O at the Σ3 (110) twist grain boundary in bcc Mo (interstitial, 1.19 solute atoms per nm²) was studied in PBEsol + Landauer transport (remark: the same calculation in r2SCAN missed its lab check on pure metals' clean boundaries; may not be converged), where its specific resistance added to the clean boundary's equals 0.079 fΩ m², its specific resistance equals 0.821 fΩ m², its mean electron reflection probability equals 49.5 % and its Landauer conductance per area equals 0.6038 ×10¹⁵ S/m².
Ta_Ni at the Σ5(310)[001] STGB in NiAl (CsCl structure) (boundary loaded with 3.86 solute atoms per nm²) was studied in PBEsol + Landauer transport (remark: the same calculation in r2SCAN missed its lab check on pure metals' clean boundaries; may not be converged), where its specific resistance added to the clean boundary's equals 0.484 fΩ m², its specific resistance equals 1.04 fΩ m², its mean electron reflection probability equals 51.1 % and its Landauer conductance per area equals 0.4919 ×10¹⁵ S/m².
Within PBEsol + Landauer transport, Ru at the Σ11 (113) symmetric tilt boundary about [11̄0] in fcc Rh (Rh-site substitution, solute areal density 2.78 nm⁻²) (remark: the same calculation in r2SCAN missed its lab check on pure metals' clean boundaries; the solute hardly binds there; the solute's site lies off the boundary plane; may not be converged) is found to have a specific resistance added to the clean boundary's of 0.029 fΩ m², a specific resistance of 0.230 fΩ m², a mean electron reflection probability of 35.0 % and a Landauer conductance per area of 1.523 ×10¹⁵ S/m².
Within LAK + Landauer transport, O at the Σ11 (113) symmetric tilt boundary about [11̄0] in fcc Ir (Ir-site substitution, solute areal density 2.72 nm⁻²) (remark: the same calculation in r2SCAN missed its lab check on pure metals' clean boundaries) is found to have a specific resistance added to the clean boundary's of 0.189 fΩ m², a specific resistance of 0.489 fΩ m², a mean electron reflection probability of 49.5 % and a Landauer conductance per area of 1.013 ×10¹⁵ S/m².
C at the Σ27 (115)[1-10] symmetric tilt grain boundary in fcc Cu (interstitial impurity, 1.0 impurity atoms per nm²) was studied in r2SCAN + Landauer transport (remark: this method missed its lab check on pure metals' clean boundaries; may depend on the cell's size; may not be converged; the boundary changed form in its last relaxation), where its specific resistance added to the clean boundary's equals 0.115 fΩ m², its specific resistance equals 0.236 fΩ m², its mean electron reflection probability equals 21.0 % and its Landauer conductance per area equals 0.8914 ×10¹⁵ S/m².
Within PBEsol + Landauer transport, N at the (10-12)[1-210] symmetric tilt grain boundary in hcp Ru (interstitial, 5.84 solute atoms per nm²) (remark: the same calculation in r2SCAN missed its lab check on pure metals' clean boundaries; may not be converged) is found to have a specific resistance added to the clean boundary's of 0.064 fΩ m², a specific resistance of 0.609 fΩ m², a mean electron reflection probability of 51.3 % and a Landauer conductance per area of 0.8434 ×10¹⁵ S/m².
Within PBEsol + Landauer transport, the asymmetric 52.2° Σ75 (3 4̄ 0)/(2 1̄1 10) grain boundary of CsCl-type RuAl with interstitial oxygen (rank 16 among 127 sites, lowest MLIP energy first, solute density 0.75 nm⁻²) (remark: the same calculation in r2SCAN missed its lab check on pure metals' clean boundaries) is found to have a specific resistance added to the clean boundary's of 0.039 fΩ m², a specific resistance of 1.32 fΩ m², a mean electron reflection probability (incident from the (3 -4 0) grain) of 64.2 %, a mean electron reflection probability (incident from the (2 -11 10) grain) of 64.3 % and a Landauer conductance per area of 0.4875 ×10¹⁵ S/m².